Simulation summary

the gas-phase dissociative ionization e⁻ + RhOI2 → RhOI⁺ + I + 2 e⁻; CCSD(T)//ωB97X-D3(BJ) (remark: not checked against measurements; some of this molecule's thresholds have a large triples correction; includes a large, rough spin-orbit shift; a ground state's spin is unsure); thermochemical onset at 0 K: 11.16 eV
CsCl-type YTl (Pm-3m), r2SCAN structure; PBEsol + Boltzmann transport with a constant mean free path (remark: not checked against measurements); orbital MR (B ⊥ I, Bλ = 100 T nm, three-axis average): 0.77 %; orbital MR (B ⊥ I, Bλ = 1000 T nm, three-axis average): 43 %; longitudinal orbital magnetoresistance Δρ/ρ at Bℓ = 100 T nm, averaged over three axes: 0.40 %; longitudinal orbital magnetoresistance Δρ/ρ at Bℓ = 1000 T nm, averaged over three axes: 18 %
Si2H6 adsorbed on amorphous Al2O3 with 7.2 OH per nm², coverage 0.90 per nm², intact; r2SCAN+rVV10 (remark: one small patch, and a learned potential made the glass; the surface is metastable, as it has a lower form); energy cost of deforming the surface to its adsorbed geometry: 0.03 eV; molecular deformation energy on adsorption: 0.06 eV; interaction energy between the distorted adsorbate and distorted surface: -0.72 eV; dispersion component of the adsorption energy from the nonlocal correlation functional: -0.29 eV
gas-phase reaction VCl3(OSiMe3) → VCl3 + OSiMe3; a collision-limit estimate on ωB97M-V//PBE0-D3(BJ) (remark: not checked against measurements; unsure, as CCSD(T) disagrees); log10 of the upper limit to the high-pressure-limit rate constant (s⁻¹) at 200 °C: -21.6; log10 of the upper limit to the high-pressure-limit rate constant (s⁻¹) at 300 °C: -14.4; log10 of the upper limit to the high-pressure-limit rate constant (s⁻¹) at 400 °C: -9.4
diffusion of the Al self-interstitial along the coincidence interface of Al3Sc(111) with two sheets of graphene, matched at 3:16 surface cells, rotated by 30°, graphene strained by 1.8% and 1.8%; r2SCAN+rVV10 (remark: the same calculation in r2SCAN missed its lab check; an idealized interface); segregation energy relative to the same defect in bulk Al3Sc (negative = favourable): -2.72 eV
a-InGaZnO (In:Ga:Zn = 4:1:1), O atom (bonded to 2 In and 1 Ga; to 3 In and 1 Ga without the defect; 3.19 Å from the defect) at interstitial H (charge -1; as H on metal; nearest metals In at 1.8 Å, In at 2.5 Å, In at 2.9 Å, Zn at 3.3 Å and Zn at 3.5 Å); DFT (r2SCAN) (remark: not checked against measurements; a learned potential made the glass; usually not the lowest form at this charge; includes a lasting rearrangement of the glass; without the cell's charged background, about 0.2 eV higher per unit of positive charge; with the core hole its sign may differ); O 1s BE shift (initial state only) vs. mean O BE of the defect-free film: -0.40 eV; initial-state O 1s core-level binding energy shift relative to the same atom in the defect-free structure: 0.06 eV
gas-phase reaction SnMe3(OSiH3) → SnMe2(OSiH3) + Me; ωB97M-V//PBE0-D3(BJ); bond dissociation energy at 298 K (as an enthalpy): 292.0 kJ mol⁻¹; ΔrG (298 K, 1 bar): 246 kJ mol⁻¹; ΔrG (500 K, 1 bar): 214 kJ mol⁻¹; ΔrG (700 K, 1 bar): 182 kJ mol⁻¹
CH3C(CH2)CH3 adsorbed on Si-terminated Mo3Si(110); r2SCAN+rVV10//rev-vdW-DF2 (remark: the same calculation in rev-vdW-DF2 missed its lab check); surface binding energy of the adsorbate, Eb (negative if bound): -0.65 eV; formation energy ΔEf with respect to gaseous CH4 and H2: 3.05 eV
La-doped wurtzite AlN with La on 16.7% of cation sites, (0001) thin film, +2% epitaxial strain, one Al40La8N48 SQS supercell, lowest unconstrained path found for ferroelectric switching of 48 f.u.; DFT-PBEsol (remark: not checked against measurements); polarization switching barrier: 34.3 meV per formula unit
CsCl-type RuAl(110) / about 10 Å of melt-quenched TaN / CsCl-type RuAl(110) junction, small samples, N = 3, lowest-energy one taken, film stack named from the bottom layer upward, close-packed directions parallel; DFT (r2SCAN) (remark: a learned potential made the glass); mean Bader charge of the interlayer's N atoms: -1.66 e; mean Bader charge of the interlayer's Ta atoms: 1.80 e
one Ga atom on ideal, vacancy-free freestanding monolayer graphene; rev-vdW-DF2 on r2SCAN+rVV10 geometries (remark: not checked against measurements); out-of-plane migration barrier through the layer from the landing site: 9.78 eV
pristine Rh(111), F atom (bonded to N; one of 3 alike) of intact adsorbed NF3, surface coverage 1.01 nm⁻²; r2SCAN on r2SCAN+rVV10 geometries (remark: at best metastable, as a reacted form is lower); Bader effective charge of fluorine in the ground state: -0.29 e; Bader charge on core-ionised F, counting the hole's positive charge: 0.11 e; ΔN_Bader of the adsorbate (core-hole state minus ground state, overestimates charge transfer): 0.79
surface-bound CH2NH on aluminum-terminated RuAl(100); detailed balance with unit sticking on r2SCAN+rVV10//rev-vdW-DF2 (remark: the same calculation in rev-vdW-DF2 missed its lab check on binding energies); log10 of the desorption rate constant in s⁻¹ at 200 °C: 0.2; log10 of the desorption rate constant in s⁻¹ at 300 °C: 3.2; log10 of the desorption rate constant in s⁻¹ at 400 °C: 5.3
amorphous SiO2 containing one OH for every six silicon atoms (simulated as Si36O75H6), reaction Si-OH + H2 → Si-H + H2O of one molecule with one Si-OH bond, r(Si–O) = 1.62 Å, θ(Si–O–H) = 114°, one bond selected for low ETS, attacked Si CN = 4 (O), leaving O CN = 1 (H) + 1 (Si); r2SCAN+rVV10 (remark: the glass is a bond-switching model); ZPVE contribution to the reactant-complex energy (w.r.t. the infinitely separated molecule and glass): 0.05 eV; ΔE_ZPE for the reaction of the free gas with the empty glass, with the by-product removed to the gas phase: 0.15 eV
[Ge(C3H2O4)(OH)3(H2O)]⁻(aq), octahedral, singlet, ligand bound by 2 carboxyl O; ligand, in any protonation state: malonate; ωB97M-V/SMD//B3LYP-D4 with 12 explicit outer waters; intrinsic atomic orbital charge summed over the explicit outer waters: -0.21 e
HfZrO4 (Pc), W on Hf's site, net spin 3 μB at charge -1 and 2 μB at charge -2; hybrid DFT (HSE06) (remark: one charge is never the lowest (negative U)); total mass-weighted distortion ΔQ (-1/-2): 3.80 amu^½ Å; peak atomic displacement for the -1/-2 charge-state pair: 0.26 angstrom
diamond (Fd-3m) with N on 0.781% of the C sites (1.4×10²¹ cm⁻³), periodic array of neutral dopants, at the undoped r2SCAN lattice, site symmetry 3m, no spin-orbit coupling; LAK on r2SCAN geometries (remark: not checked against measurements); calculated average majority-spin in-gap impurity band energy relative to the VBM: 2.40 eV; calculated in-gap impurity band minimum above the VBM (majority spin): 2.16 eV; calculated top of the majority-spin in-gap impurity band relative to the VBM: 2.55 eV; proportion of majority-spin in-gap impurity band states occupied by electrons: 100 %; N contribution to the majority-spin impurity band in the band gap: 27 %; contribution of the atoms neighboring N to the majority-spin in-gap impurity band: 48 %
reaction Ru(chd)(CO)3* → Ru(CO)3* + chd* on Ru(0001) precovered with 1.3 chd per nm², 1.59 nm² cell, chd: 1,3-cyclohexadiene; optB88-vdW//rev-vdW-DF2 (remark: the same calculation in rev-vdW-DF2 missed its lab check on clean surfaces' barriers; the search may have missed a lower arrangement of the layer; the clean surface's value is doubtful); TS energy shift, covered minus clean surface, gas-referenced: -0.31 eV
a Si dangling bond (backed by two Ge and one Si) with Sb in place of the Si near the interface of HfO2/SiO2 on Si0.75Ge0.25(001) strained to Si, 0.6 Å into the Si0.75Ge0.25 from interface 4, the lower (001) face of Si0.75Ge0.25 against SiO2; HISS (remark: one site in one model; not checked against measurements); passivation reaction energy (negative if exothermic) exchanging atoms with rhombohedral Sb and Si (Fermi level at mid-gap of Si0.75Ge0.25): -1.13 eV
amorphous InGaZnO4 with 6.9 OH per nm², Si atom (in SiH2; bonded to 2 H, and to 2 O of the surface) of the adsorbed product of the step O-H* + O-SiH3* → (O)2SiH2* + H2 (earlier: SiH3(NiPr2) binds at O-H and loses NiPr2 as HNiPr2), coverage 0.86 per nm²; HSE06 ΔSCF on r2SCAN+rVV10 geometries (remark: not checked against measurements; one small patch, and a learned potential made the glass; the surface is metastable, as it has a lower form; the product may have lower forms); Si 2p3/2 core-electron binding energy shift (ΔCEBE) relative to Si attached to 3 H and N in an isolated SiH3(NiPr2) molecule: -0.33 eV
AlB2-type B2Mg (P6/mmm); DFT-PBEsol (remark: not checked against measurements); areal ballistic conductance for transport normal to the (0001) plane: 0.721 ×10¹⁵ S/m²; areal ballistic conductance for transport normal to the (10-10) plane: 0.866 ×10¹⁵ S/m²; areal ballistic conductance for transport normal to the (11-20) plane: 0.866 ×10¹⁵ S/m²; areal ballistic conductance for transport normal to the (10-11) plane: 0.834 ×10¹⁵ S/m²; direction-averaged specific Sharvin conductance: 0.838 ×10¹⁵ S/m²
cubic InP (F-43m), P-site O, global-minimum configuration found for each charge state; DFT (r2SCAN); diagonal component of the isotropic elastic dipole tensor, P11 = P22 = P33 (charge state 0, positive for lattice expansion): -8.1 eV
polar orthorhombic (Pca21) HfO2 with Al on 12.5% of the cation sites and compensating vacancies on 3.12% of the O sites, with the dopants clustered on neighbouring sites, stress-free, Hf28Al4O62 cell; DFT (r2SCAN) (remark: not checked against measurements); average high-frequency dielectric constant ε∞: 4.48
Lu-doped wurtzite GaN with Lu on 25% of cation sites, stress-free, single Ga36Lu12N48 special quasirandom structure, collective polarization reversal through the hexagonal-BN-like intermediate; DFT (r2SCAN) (remark: not checked against measurements); polarization switching barrier: 306.8 meV per formula unit; relative energy of the reversed state (initial state = 0, dopants not redistributed): 6.3 meV per formula unit; Ps = ΔP/2 along the c axis: 116.9 μC cm⁻²
HfO2/SiO2 gate stack on Si(001), added C atom (bonded to 3 H at 1.08 to 1.09 Å and 1 Si at 1.86 Å; 0.3 Å into the amorphous SiO2 from the Si/SiO2 interface at the channel's upper face) at a Si dangling bond (backed by two Si and one O) with added CH3 (charge 0; 0.2 Å into the amorphous SiO2 from the Si/SiO2 interface at the channel's upper face) in a stack; hybrid DFT (HSE06) (remark: one small model of the interface); carbon partial atomic charge (IAO scheme, ground state): -0.77 e
gaseous Zr(NEtMe)2, name: bis(ethylmethylamido)zirconium; ωB97M-V without VV10//ωB97X-D3(BJ) (remark: not checked against measurements; a ground state's spin is unsure; spin-contaminated); average static electronic dipole polarizability: 26.6 Å^3
pristine Cu(111), C atom (bonded to H, C and N; one of 2 alike) of intact adsorbed 1,3-dimethylimidazol-2-ylidene, surface coverage 1.14 nm⁻²; r2SCAN ΔSCF on r2SCAN+rVV10 geometries (remark: not checked against measurements); initial-state part of the C 1s shift (relative to C bonded to H, C and N in gaseous IMe, after adding the adsorbate-free surface's work function): 2.12 eV
W_Ga + H near the interface of amorphous Al2O3 on amorphous InGa3Zn2O8, d_int = 6.3 Å (in a-InGa3Zn2O8, from interface #1); hybrid DFT (HSE06) (remark: one site in one model); total spin magnetic moment (q = +3): 1 Bohr magnetons; largest Hirshfeld atomic magnetic moment, on W, in charge state +3: 0.78 Bohr magnetons
interstitial oxygen in amorphous indium gallium zinc oxide (In:Ga:Zn = 3:1:2), site forming a peroxide in charge state 0, one O bonded to Ga (1.89 Å) and In (2.25 Å), the other to two In (2.29 and 2.31 Å), Fermi level at the CBM, relative to ½O2; DFT (r2SCAN) (remark: a learned potential made the glass; not checked against measurements, and a related check on crystals missed; one site in one model); E_form, charge state 0: 0.59 eV; E_form, charge state -2: -0.56 eV
low-cristobalite SiO2 (101) facet terminated by single silanols at 4.9/nm², Si atom (in H4NSi; bonded to 2 H and N, and to O of the surface) of the adsorbed product of the step O-SiH2(NEt2)* + NH3 → O-SiH2(NH2)* + HNEt2 (earlier: SiH2(NEt2)2 binds at O-H and loses NEt2 as HNEt2), surface coverage 0.61 nm⁻²; r2SCAN ΔSCF on r2SCAN+rVV10 geometries (remark: not checked against measurements; the product may have lower forms); core-level Si 2p3/2 binding-energy shift (relative to Si bonded to 2 H and 2 N in gaseous SiH2(NEt2)2): 1.56 eV; initial-state part of the Si 2p3/2 shift (relative to Si bonded to 2 H and 2 N in gaseous SiH2(NEt2)2): 1.64 eV; final-state (screening) part of the Si 2p3/2 shift (relative to Si bonded to 2 H and 2 N in gaseous SiH2(NEt2)2): -0.08 eV
amorphous In-Ga-Zn oxide (In:Ga:Zn = 2:2:1), Zn atom (bonded to 4 O; 3.74 Å from the defect) at interstitial H (charge -1; as H on metal; nearest metals Zn at 1.6 Å, In at 1.9 Å, In at 3.0 Å, Zn at 3.3 Å and Zn at 3.3 Å); DFT (r2SCAN) (remark: such values missed their lab check; a learned potential made the glass; usually not the lowest form at this charge; includes a lasting rearrangement of the glass; the sign means little, as η is near 1); ⁶⁷Zn quadrupolar coupling constant C_Q: -19.9 MHz; EFG asymmetry parameter η: 0.92
am-Ga2O3, nearest metal to an H on metal at interstitial H (charge -1); HSE06 on r2SCAN geometries (remark: such values missed their lab check; a learned potential made the glass; some sites aren't minima in HSE06; some sites include a lasting rearrangement of the glass; most sites probably have a lower form); ⁷¹Ga nuclear quadrupole coupling constant C_Q (mean absolute value, 16 sites with Ga in that position): 25.8 MHz; magnitude of the weakest ⁷¹Ga NMR quadrupolar coupling C_Q among 16 such Ga sites: 6.7 MHz; largest absolute ⁷¹Ga NQCC (C_Q) across 16 sites where that atom is Ga: 47.0 MHz; SD (1σ) of absolute ⁷¹Ga C_Q values (16 Ga sites): 9.2 MHz; size of the quadrupole coupling C_Q of ⁷¹Ga (mean over the 9 sites where it's bonded to 3 O and 1 H): 25.6 MHz; size of the quadrupole coupling C_Q of ⁷¹Ga (mean over the 6 sites where it's bonded to 4 O and 1 H): 29.3 MHz